First-principles data

crystal	space group	system	functional	remark	result
tetragonal BaMgAsF	P4/nmm	C on the As site (C(As))	r2SCAN with HSE06 band edges	-	emission FWHM at 300 K for hole capture in charge state -1 0.37 eV
TiFeRhAl	F-43m	(110) surface, ending in TiFeRhAl over TiFeRhAl, from the bulk band edges	r2SCAN	-	E_vac − E_CBM 4.06 eV
alpha-Al2O3	R-3c	C on Al's site next to Ga on Al's site	HSE06	C_Al–Ga_Al(-5) can rearrange into a lower defect; C_Al–Ga_Al(-5) has rearranged away from the named sites; the host may rearrange around C_Al–Ga_Al(-5); some electrons of C_Al–Ga_Al(-5) may be the host's own; C_Al–Ga_Al(-5) may not be converged	total spin moment for q = -5 0 Bohr magnetons
monoclinic Na4MgTeO6	C2	O monovacancy (V(O)), site 4c at 0.23 0.48 0.3, in the growth that favours it most	r2SCAN with HSE06 band edges	further charges may be stable	formation energy in the +2 charge state with the Fermi level at the valence band maximum -3.08 eV; formation energy in the +1 charge state with the Fermi level at the valence band maximum -1.12 eV; formation energy in the 0 charge state with the Fermi level at the valence band maximum 1.35 eV
YP5	P21/m	Si on P's site, site 4f at 0.38 0.59 0.05, in the growth that favours it most	r2SCAN with HSE06 band edges	-	formation energy in the +1 charge state with the Fermi level at the valence band maximum 1.57 eV; formation energy in the 0 charge state with the Fermi level at the valence band maximum 1.54 eV; formation energy in the -1 charge state with the Fermi level at the valence band maximum 1.82 eV
TmCr4Al8	I4/mmm	(110) surface, ending in half a plane of Cr over 2 Al	r2SCAN	-	workfunction 4.29 eV
Cu2BeSnSe4	I-4	(103) surface, ending in Se over Be, from the bulk band edges	r2SCAN	-	E_vac − E_CBM 5.00 eV
GaAl3N4	Pmn21	N vacancy, site 4b at 0.24 0.66 0.38, in the growth that favours it most	r2SCAN with HSE06 band edges	-	formation energy in the -3 charge state with the Fermi level at the valence band maximum 19.64 eV
rock salt SrTe	Fm-3m	interstitial Li (Li(i))	r2SCAN+rVV10 with HSE06 band edges	-	donor level (0/+) above E_v 2.40 eV; donor level (0/+) below E_c 0.05 eV
YbPdAl	Pnma	(101) surface, ending in YbPd over Yb	r2SCAN	-	E_surf 1.05 J/m^2
rhombohedral Ba2Hf7O16	R-3	neutral O monovacancy (V(O)), site 6c at 0 0 0.43, O-rich	r2SCAN	-	ΔE_f without atomic relaxation 6.78 eV; Δμ_tot 0.0 Bohr magnetons
Sc2WO6	P42/mnm	C on O's site, site 8j at 0.31 0.31 0.35	HSE06	further charges may be stable	transition level (3+/4+) above E_v 2.52 eV; transition level (3+/4+) below E_c 1.41 eV; triple donor level (2+/3+) above E_v 2.61 eV; triple donor level (2+/3+) below E_c 1.32 eV; transition level (2-/2+) above E_v 2.76 eV; transition level (2-/2+) below E_c 1.17 eV